Crystal & System & Functional & Remark & Shorter of the two H-O distances involved in the reaction at the transition state [angstrom] & Longer reacting H-O distance at the transition state [angstrom] & d(Ru–O)_TS, shortest of 3 reacting pairs [angstrom] & r$_{TS}$(Ru–O), longest of 3 reacting contacts [angstrom] \\
\hline
amorphous SiO$_{2}$ surface with an OH density of 4.1 nm⁻² & reaction O-H* + Ru(acac)2(CO)2 → O-Ru(acac)(CO)2* + Hacac (Ru(acac)2(CO)2 = bis(acetylacetonato)dicarbonylruthenium) at a full inhibitor layer of (dimethylamino)trimethylsilane (bound by SiMe3(NMe2) + H* → SiC3H9* + C2H7N; 2.8 per nm²), less one molecule per cell,, slab cell with a surface area of 1.45 nm² & r²SCAN+rVV10 & one patch of a glass that a learned potential made; the slab has a lower form & 1.15 & 1.26 & 2.11 & 3.53 \\